First-principles data

Task: estimate the r2SCAN result for PaMn2P2 (Pnma, No. 62).
Answer: crystal density 8.06 g/cm³, cohesive energy 4.74 eV per atom and total DOS at the Fermi energy 0.635 per eV per atom

Q: What does r²SCAN+rVV10 give for CsMgBr3 (Pm-3m, No. 221)?
A: The crystal density is 4.31 g/cm³, the energy above the convex hull of competing phases is 29 meV per atom and the cohesive energy is 3.29 eV per atom.

Task: estimate the r²SCAN+U result for SrVF4 (Cmc21).
Answer: crystal density 4.15 g/cm³ and energy above the convex hull of competing phases 37 meV per atom

Q: What does r2SCAN give for BaRu2O6 (Fm-3m, No. 225)?
A: The crystal density is 6.20 g/cm³ and the cohesive energy is 5.00 eV per atom.